DFT results

Within EAM (force field), NiPdCoFe$_{3}$ in Cm, No. 8 (uniaxial ε_[001] = +2.4%, ε$_{⊥}$ = 0) is found to have an energy relative to the unstrained cell of 4.574 meV/atom and a uniaxial stress, positive in tension of 4.862 GPa.
Within SevenNet-0 (machine-learned potential), CrNb$_{2}$Hf$_{2}$N$_{5}$ in R3m, No. 160 (biaxially strained by -4.5% in the (0001) plane, cell otherwise fixed) is found to have an energy relative to the unstrained cell of 78.82 meV/atom and a mean in-plane stress, positive in tension of -27.14 GPa.
Within MACE-MPA-0 (machine-learned potential), C14 Al$_{2}$Hf in P6$_{3}$/mmc, No. 194 (biaxially strained by +3% in the (0001) plane, cell otherwise fixed) is found to have an energy relative to the unstrained cell of 30.77 meV/atom and a mean in-plane stress, positive in tension of 8.549 GPa.
Al3CuEr2 in R-3m (ε_[0001] = +0.8%, uniaxial) was studied in SevenNet-0 (machine-learned potential), where its energy relative to the unstrained cell equals 0.360 meV/atom and its uniaxial stress, positive in tension equals 0.752 GPa.
hexagonal trisodium antimonide (+1% strain applied along the [1$\bar{1}$00] axis) was studied in PET-OMat-S (machine-learned potential), where its energy relative to the unstrained cell equals 0.290 meV/atom and its uniaxial stress, positive in tension equals 0.309 GPa.
Within PET-OMat-S (machine-learned potential), Os$_{2}$LuSi$_{2}$ in I4/mmm, No. 139 (+3% biaxial strain parallel to (100)) is found to have an energy relative to the unstrained cell of 26.25 meV/atom and a mean in-plane stress, positive in tension of 8.062 GPa.
Within GGA-PBE, chalcopyrite copper indium selenide in I$\bar{4}$2d, No. 122 (biaxially strained by +1% in the (110) plane, cell otherwise fixed) is found to have an energy relative to the unstrained cell of 1.788 meV/atom and a mean in-plane stress, positive in tension of 1.188 GPa.
Within MACE-MPA-0+D3(BJ) (machine-learned potential), AlGaO3 in R3c (+0.5% uniaxial strain along [0001]) is found to have an energy relative to the unstrained cell of 0.224 meV/atom and a uniaxial stress, positive in tension of 1.567 GPa.